Simulation summary

Formula; Symmetry; System; Functional; Remark; ⁶⁹Ga nuclear quadrupole coupling eQV_zz/h [MHz]; Atomic spin population (Voronoi partitioning) [electrons]
β-Ga2O3; C2/m; oxygen-site sulfur, charge +3, spin 1/2, on the O site with 3 Ga at a mean 1.91 Å, about C1 symmetry, nucleus: Ga with 3 O at 1.78 to 1.81 Å and 1 S at 2.36 Å, 2.36 Å from the atom with the most spin; PBEsol on HSE06 geometries; this charge is never the stable one; 57.7; 0.000